When MoOI₂ adspecies on the Si termination of Mo₃Si(110) is calculated with rev-vdW-DF2, the longest Mo-I bond length within the adsorbate is 2.99 Å and the Mo-O bond length within the adsorbate is 2.04 Å.